| Crystal | Space group | Case | Functional | Mean radial shift ⟨Δr⟩ of the defect's first neighbours (negative if inward) [Å] | Maximum host-atom displacement Δr_max [Å] |
|---|---|---|---|---|---|
| monoclinic Al3As2In4P5 | Cm, No. 8 | neutral arsenic-site vacancy (V_As) (next to 3 Al and 1 In), calculated in a cell of 42 atoms | PBEsol | -0.276 | 0.717 |
| zinc-blende gallium antimonide | - | neutral gallium-site vacancy (V_Ga), calculated in a cell of 32 atoms | PBEsol | -0.383 | 0.383 |
| orthorhombic GeSi | Imm2, No. 44 | neutral germanium-site vacancy (V_Ge), +1.2% biaxial strain in the (110) plane, 32-atom supercell | PBEsol | -0.364 | 0.516 |
| monoclinic AsGa2P | P2, No. 3 | neutral arsenic on the phosphorus site (As_P) (site 2 of 2), calculated in a cell of 32 atoms | PBEsol | 0.068 | 0.068 |
| monoclinic PdPtS2Se2 | P21/c, No. 14 | neutral sulfur-site vacancy (V_S), calculated in a cell of 24 atoms | LDA | 0.028 | 0.488 |
| trigonal Al6AsP5 | P3m1, No. 156 | neutral aluminum-site vacancy (V_Al) (site 1 of 6), calculated in a cell of 48 atoms | PBEsol | -0.022 | 0.101 |
| tetragonal AsBIn2P2 | I-4m2, No. 119 | neutral indium on the arsenic site (In_As), calculated in a cell of 30 atoms | r2SCAN | 0.124 | 0.253 |
| tetragonal Hf3O8Zr | P-42m, No. 111 | neutral hafnium-site vacancy (V_Hf) (site 2 of 2), calculated in a cell of 24 atoms | r2SCAN | 0.042 | 0.268 |
| Si5C | Imm2 | neutral C vacancy, 30-atom cell | PBEsol | -0.077 | 0.463 |
| Ga3AlP4 | P3m1 | neutral P vacancy (site 3 of 4), 32-atom cell | PBEsol | -0.146 | 0.317 |
| Si3As4 | P-43m | neutral As-on-Si antisite, 28-atom cell | LDA | 0.125 | 0.137 |
| BaMn2As2 | I4/mmm | neutral Ba vacancy, 25-atom cell | PBEsol | -0.030 | 0.173 |
| orthorhombic CdO4SnZn | Pmma, No. 51 | neutral tin-site vacancy (V_Sn), calculated in a cell of 28 atoms | PBEsol | 0.370 | 0.484 |
| hexagonal osmium | P63/mmc, No. 194 | neutral vacancy (V_Os), +1.5% biaxial strain in the (0001) plane, 36-atom supercell | PBEsol | 0.001 | 0.028 |
| tetragonal BaCa2OPb | P4/mmm, No. 123 | neutral barium-site vacancy (V_Ba), calculated in a cell of 30 atoms | PBE | 0.019 | 0.596 |
| W2MoSi6 | C222 | neutral Mo-on-W antisite, 36-atom cell | PBE | -0.004 | 0.008 |
| orthorhombic N2NbTa | Imm2, No. 44 | neutral tantalum-site vacancy (V_Ta), calculated in a cell of 36 atoms | PBEsol | 0.109 | 0.112 |
| orthorhombic C2GeSi3 | Pmm2, No. 25 | neutral carbon-site vacancy (V_C) (site 1 of 3), calculated in a cell of 24 atoms | PBEsol | 0.001 | 0.504 |
| NiAl5 | P2/m | neutral Ni-on-Al antisite (next to 8 Al and 4 Ni), 36-atom cell | r2SCAN | -0.037 | 0.202 |
| rhombohedral AuPd | R-3m, No. 166 | neutral palladium-site vacancy (V_Pd), 32-atom supercell under +1% (0001) biaxial strain ({111} of the parent cubic lattice) | PBEsol | -0.026 | 0.051 |
| cubic aluminum nitride | F-43m, No. 216 | neutral nitrogen-site vacancy (V_N), calculated in a cell of 54 atoms | PBEsol | 0.022 | 0.022 |
| AuInSe2 | R3m | neutral Au vacancy, 28-atom cell | PBEsol | -0.504 | 1.091 |
| tetragonal K2NbO6Ta | P4/mmm, No. 123 | neutral oxygen-site vacancy (V_O) (next to 2 Nb), calculated in a cell of 30 atoms | LDA | 0.166 | 0.199 |
| Al2SeS | R3m | neutral Se-on-S antisite (site 2 of 2), 32-atom cell | PBE+D3(BJ) | 0.045 | 0.046 |
| monoclinic Hf3N5Zr2 | C2/m, No. 12 | neutral hafnium-site vacancy (V_Hf) (site 2 of 2), calculated in a cell of 30 atoms | r2SCAN | 0.110 | 0.116 |
| orthorhombic AlAsInSb | Pmm2, No. 25 | neutral indium on the aluminum site (In_Al), calculated in a cell of 32 atoms | PBE | 0.145 | 0.148 |
| rhombohedral MgS4SeZn4 | R3m, No. 160 | neutral zinc-site vacancy (V_Zn) (site 3 of 4), calculated in a cell of 30 atoms | r2SCAN | 0.023 | 0.083 |
| monoclinic Al7As8Ga | C2/m, No. 12 | neutral aluminum on the arsenic site (Al_As) (site 1 of 3), calculated in a cell of 32 atoms | PBEsol | 0.081 | 0.331 |
| Mg4SnGeSi2N8 | P1 | neutral Si vacancy (site 1 of 2), 32-atom cell | PBEsol | 0.277 | 0.428 |
| tetragonal GaZr2 | I4/mcm, No. 140 | neutral gallium on the zirconium site (Ga_Zr), calculated in a cell of 24 atoms | PBE | 0.016 | 0.077 |
| orthorhombic LiN3Si2 | Cmc21, No. 36 | neutral silicon-site vacancy (V_Si), calculated in a cell of 36 atoms | r2SCAN | 0.161 | 0.268 |
| trigonal GeSi2 | P-3m1, No. 164 | neutral silicon-site vacancy (V_Si) (next to 1 Ge and 3 Si), calculated in a cell of 24 atoms | PBEsol | -0.556 | 2.109 |